gaseous MoCp(OH)2, name: (cyclopentadienyl)dihydroxomolybdenum; CCSD(T)//ωB97X-D3(BJ) (remark: not checked against measurements); vertical electron detachment energy of the anion: 1.11 eV
gaseous AlCl3(PMe3), name: trichloro(trimethylphosphine)aluminium; CCSD(T)//ωB97X-D3(BJ) (remark: not checked against measurements; the ion is at best metastable); vertical photodetachment energy of the anion (loosely associated fragments): 2.83 eV
gaseous SiF3(hmds), name: (bis(trimethylsilyl)amino)trifluorosilane; r2SCAN-D4//ωB97X-D3(BJ) (remark: not checked against measurements; the ion is at best metastable); vertical electron detachment energy of the anion: 2.24 eV
gaseous PdCp2, name: bis(cyclopentadienyl)palladium; ωB97M-V//ωB97X-D3(BJ) (remark: not checked against measurements; spin-contaminated; lacks the spin-orbit correction); E(neutral) − E(anion) at the rearranged anion geometry: 2.28 eV